DFT results

With DFT (r2SCAN), we obtain for Li2GaMnSe4 (space group P2/m) (spins ferromagnetic) a density of electronic states g(E) within roughly 0.4 eV on either side of the Fermi level of 0.207 states/eV per atom, a spin polarization P close to the Fermi level of 81.71 % and a maximum local spin moment of 3.886 μB.